formula & space group & theory & result \\
\hline
WPd2 & Immm & LDA & speed of sound (shear waves, polycrystal) 2.893 km/s; Debye temperature from elastic wave velocities 396.9 K \\
ZnSnTeO$_6$ & No. 149 & HSE06+BSE & n$_{BSE}$(589 nm) 2.030 \\